Simulation summary

rVV10 predicts that tetragonal hafnium oxide (+1.5% biaxial strain in the (001) plane, other dimensions held) has a strain energy of 8.739 meV per atom and a mean biaxial stress (tension positive) of 8.270 GPa.